DFT results

Hg2Cd2O3S in P4/mmm / DFT-PBE / atomic volume: 15.8 Å^3/atom
orthorhombic GeTe in Ibam / r2SCAN+rVV10 (remark: doubtful: the gap is so narrow that the bands may be crossed or inverted) / calculated E_g: 0.07 eV [measured: GeTe (amorphous): optical gap 0.5 eV (300 K, photon energy where absorption coefficient is 100 cm-1, optical absorption)]
cubic CdSe in F-43m / r2SCAN+D4 / calculated lowest direct band-gap energy E_dir: 1.050 eV [measured: band gap 1.67 eV (zincblende)]
orthorhombic GeS2 in Ibam, biaxially strained by -2.4% in the (001) plane / r2SCAN+D3(BJ) / largest Ge–ligand distance in the first coordination shell: 2.226 Å / relative change in the (001) interplanar spacing: 0.079 %